compound; space group; system; theory; remark; result
baddeleyite-type HfO2; -; Sc_Hf-Sn_Hf pair, charge -1; r2SCAN; -; "O Bader charge (one atom, 3.2 Å from the defect center) -1.30 e; average Bader charge of 3 O atoms 3.9 Å from the defect center -1.31 e; O Bader charge (one atom, 4.1 Å from the defect center) -1.35 e"
amorphous In-Ga-Zn oxide (In:Ga:Zn = 3:1:2); -; "In atom (bonded to 5 O and 1 H; to 6 O without the defect; 2.25 Å from the defect) at an O vacancy holding two H (charge 0; as two H on metals; the missing O was bonded to 4 In; nearest metals In at 2.1 Å, In at 2.2 Å, In at 2.5 Å, In at 2.5 Å and Ga at 3.6 Å)"; r2SCAN; "such values missed their lab check, which had only other elements; a learned potential made the glass; the sign means little, as η is near 1"; "C_Q (e²qQ/h) of ¹¹⁵In -158 MHz; quadrupolar asymmetry parameter ηQ 0.91"
amorphous ZrO2; -; reaction Zr-O + H2S → Zr-SH + H-O of one molecule with one Zr-O bond, at one 2.23 Å bond picked for a low transition state, with the attacked Zr bonded to 6 O, and the leaving O to 4 Zr at angles of 96°, 100° and 121° to the bond; rev-vdW-DF2 on r2SCAN+rVV10 geometries; "barely checked against measurements; a learned potential made the glass; other bonds change too; probably about 0.2 eV too low, to judge by coupled cluster on molecules; the search is unsure in glasses with a metal; includes the molecule's move from another atom, where it may react more easily; the attacked bond doesn't fully break"; activation energy relative to the molecule's lowest-energy state next to the bond 0.16 eV
reaction H2* → 2 H* on Al-terminated θ-CuAl2(001) precovered with 7.5 I per nm²; -; 1.46 nm² cell; harmonic transition-state theory on rev-vdW-DF2; "this method missed its lab check on clean surfaces' barriers; the surface itself rearranges; the layer rearranges into a higher form than its reference, and a lower one may exist; may include a further rebuilding of the surface"; "log10 kf(200 °C) in s⁻¹ -2.8; log10 kf(300 °C) in s⁻¹ -0.8; log10 kf(400 °C) in s⁻¹ 0.7; log10 of the reverse rate coefficient in s⁻¹ per surface site at 300 °C, for unit coverages of the reacting species 3.8; log10 of the reactive uptake coefficient at 300 °C, excluding site blocking by the layer -11.8"
MgZnSe2; No. 115; Ag_Zn, an ordered alloy, with the pure elements as reservoirs; r2SCAN+rVV10 with HSE06 band edges; not checked against measurements; "defect formation energy with EF halfway between the VBM and CBM 1.82 eV; most stable charge state with the Fermi level at midgap -1 e"
a single Cr adatom at an A step (with a square microfacet) of Co(0001); -; -; transition-state theory on RPBE; "the same calculation in r2SCAN+rVV10 missed its lab check on barriers; functionals disagree on its spin"; "hop frequency per pathway for crossing the descending step at 25 °C 60000 s⁻¹; hop frequency per pathway for crossing the descending step at 100 °C 1.9e+06 s⁻¹; hop frequency per pathway for crossing the descending step at 250 °C 9.5e+07 s⁻¹; hop frequency per pathway for crossing the descending step at 400 °C 8.4e+08 s⁻¹"
Al; No. 225; randomly distributed substitutional Ni on Al sites, 2.9 per 100 lattice sites, atoms at rest, averaged over directions; r2SCAN + Kubo-Greenwood on PBEsol geometries; -; "residual electrical resistivity 4.6 μΩ cm; specific residual resistivity of the defects ρ0/c 1.6 μΩ cm per % of sites"
(OH + H)/GaAs(110) at full coverage (one OH atop each surface Ga, one H atop each surface As); -; gain peak (mostly the antisymmetric deformation of CH3 bonded to Si) in the infrared difference spectrum (after less before, reacting groups only, field normal to the surface, 20 cm-1 line width) of the step O-H* + SiMe3(NMe2) → O-SiMe3* + HNMe2, 1.4 nm² cell; r2SCAN+rVV10; the product may have lower forms; ω_harm 1462 cm^-1
wurtzite AlN; P63mc; B on Al's site next to interstitial H, net spin 1 μB at charge 0 and 0 μB at charge -1, in a metastable form at charge -1; r2SCAN; "one charge is never the lowest (negative U); such energies were too low in their lab check"; "optical ionization energy (vertical) for electron detrapping from charge -1 1.87 eV; Eem for hole capture at q = -1 (vertical, if radiative) 3.04 eV"
4H-SiC; -; P_C-P_Si pair, on the hexagonal site of C and the quasi-cubic site of Si, net spin 0 μB at charge +2 and 1 μB at charge +1; HSE06; "one charge is never the lowest (negative U); the pair isn't bound at some charges"; "(+2/+1) defect level above the top of the valence band 2.49 eV; (+2/+1) defect level below the bottom of the conduction band 0.66 eV"
the product complex of the gas-phase ligand exchange TiF4 + In(CH3)3 → Ti(CH3)F3 + In(CH3)2F; -; singlet; ωB97M-V//ωB97X-D3(BJ); not checked against measurements; relative enthalpy at 298 K (vs. separated reactants) -63.7 kJ mol⁻¹
C on N's site in a stack of amorphous HfO2 between TiN(001) electrodes with 5.2 more O per nm²; -; in the electrode's outer plane at interface 1, at a site bonded to 1 Hf + 5 Ti, 8.6×10¹³ per cm²; HSE06; "one site in one model; not checked against measurements"; formation energy for an electron chemical potential equal to the electrode Fermi level, using graphite and gas-phase N2 molecules as references 1.91 eV